Simulation summary

compound & space group & method & result \\
\hline
CrY2Rb3Se6 & C2/m, no. 12 & r2SCAN+rVV10 & average QTAIM charge of Rb 0.78 e; average QTAIM charge of Y 1.97 e; average QTAIM charge of Cr 1.32 e; average QTAIM charge of Se -1.27 e \\
HfTiIr6 & P4/mmm & r2SCAN meta-GGA & average QTAIM charge of Hf 1.89 e; average QTAIM charge of Ti 1.64 e; average QTAIM charge of Ir -0.59 e \\
MnP2O7 & P21/c & r2SCAN+U & average QTAIM charge of Mn 2.17 e; average QTAIM charge of P 3.90 e; average QTAIM charge of O -1.42 e \\
Na3MoO3N & Pmn21 & r2SCAN meta-GGA & average QTAIM charge of Na 0.88 e; average QTAIM charge of Mo 2.47 e; average QTAIM charge of O -1.25 e; average QTAIM charge of N -1.34 e \\
Zn3HfSc2 & P4/mmm, no. 123 & r2SCAN meta-GGA & average QTAIM charge of Sc 1.44 e; average QTAIM charge of Hf 1.07 e; average QTAIM charge of Zn -1.32 e \\
NbW4 & C2/m & r2SCAN meta-GGA & average QTAIM charge of Nb 0.71 e; average QTAIM charge of W -0.18 e \\
double perovskite PtMgLa2O6 & - & r2SCAN meta-GGA & average QTAIM charge of La 2.16 e; average QTAIM charge of Mg 1.76 e; average QTAIM charge of Pt 1.55 e; average QTAIM charge of O -1.27 e \\
HfTiAsP & P-3m1 & r2SCAN meta-GGA & average QTAIM charge of Hf 1.72 e; average QTAIM charge of Ti 1.49 e; average QTAIM charge of As -1.41 e; average QTAIM charge of P -1.80 e \\
RbIn2PuI6 & R3 & r2SCAN+U & average QTAIM charge of Rb 0.85 e; average QTAIM charge of In 0.66 e; average QTAIM charge of Pu 1.80 e; average QTAIM charge of I -0.66 e \\
lapieite (NiCuSbS3) & - & r2SCAN meta-GGA & average QTAIM charge of Cu 0.56 e; average QTAIM charge of Ni 0.53 e; average QTAIM charge of Sb 1.15 e; average QTAIM charge of S -0.75 e \\
PaK2Br6 & P21/c, no. 14 & r2SCAN+rVV10 & average QTAIM charge of K 0.86 e; average QTAIM charge of Pa 2.30 e; average QTAIM charge of Br -0.67 e \\
PdBi3 & Im-3 & r2SCAN+rVV10 & average QTAIM charge of Pd -0.53 e; average QTAIM charge of Bi 0.18 e \\